First-principles data

formula & space group & method & remark & energy of mixing from PdSe2 and MoSe2 in the Pbca structure [meV/atom] \\
\hline
MoPdSe4 & P21/c & AM05 & doubtful: it includes the strain energy of another functional's geometry & -100.0 \\